compound	space group	method	maximum altermagnetic spin splitting [eV]	mean altermagnetic spin-splitting energy ⟨ΔE⟩ [eV]	energy gain of the most stable altermagnetic configuration over the lowest non-altermagnetic one [meV per magnetic atom]
orthorhombic YMoO3	Pnma	DFT (r2SCAN)	0.09	0.014	11.8
Sr2LuRuO6	P21/c	DFT (r2SCAN)	0.10	0.016	0.2